At the ωB97M(2)//PBE0-D3(BJ) level, the gas-phase reaction TaF4(OiPr) → TaF4(OH) + propene (remark: not checked against measurements) shows an enthalpy of activation at 298 K (one step) of 175.3 kJ/mol. At the r2SCAN-D4//PBE0-D3(BJ) level, the gas-phase reaction cyclo[C(CH2CH3)CH2CH2CH2CH] → cyclo[C(CH2CH3)CHCH2CHCH] + H2 (remark: the same calculation in ωB97M-V missed its lab check on main-group barriers) shows an activation enthalpy at 298 K (one step) of 221.5 kJ/mol. According to ωB97M-V, the gas-phase reaction cyclo[CH(CH2CH3)CH2CH2CH2CH2CH2] → cyclo[C(CH2CH3)CH2CH2CH2CH2CH] + H2 (remark: this method missed its lab check on main-group barriers) has an activation enthalpy at 298 K (one step) of 444.6 kJ/mol and a one-step entropy of activation (298 K, 1 bar) of -1 J/(mol K). At the CCSD(T)//ωB97M-V level, the gas-phase reaction CoCp(CO)2 + NH3 → Co(NH2)(CO)2 + CpH (remark: not checked against measurements; the saddle lies below the separated products; a large T1 diagnostic; the products need a change of spin; the barrier from the reactants' complex may be much higher) shows a one-step activation enthalpy at 298 K relative to the separated reactants of 196.8 kJ/mol. At the r2SCAN-D4//ωB97M-V level, the gas-phase reaction AlMe2(NEtMe) → AlMe2(NHMe) + C2H4 (remark: not checked against measurements) shows an enthalpy of activation at 298 K (one step) of 285.1 kJ/mol. According to PBE0-D3(BJ)//ωB97X-D3(BJ), the gas-phase reaction MoOCl4 + HOSiH2OSiH2OH → MoO(OSiH2OSiH2OH)Cl3 + HCl (second reactant: a molecular model of a pair of neighbouring silanols; surface modeled: silica) (remark: not checked against measurements; a proton relay through the neighboring OH wasn't searched, and can be far lower) has a ΔH‡ (298 K, singlet path, vs. separated reactants) of -4.4 kJ/mol. At the ωB97M(2)//PBE0-D3(BJ) level, the gas-phase reaction PdCp(allyl) + NH3 → PdCp(NH2) + propene (remark: not checked against measurements; the saddle lies below the separated products; the barrier from the reactants' complex may be much higher) shows a one-step activation enthalpy at 298 K relative to the separated reactants of 109.0 kJ/mol. According to PBE0-D3(BJ)//ωB97X-D3(BJ), the protolytic elimination of HCl from RhCl3 + HCOOH to form Rh(HCOO)Cl2 in the gas phase (remark: the same calculation in ωB97M-V missed its lab check on activation energies; the saddle lies below the separated products; a ground state's spin is unsure) has a Δ‡H at 298 K (triplet PES, referenced to separated reactants) of -22.1 kJ/mol.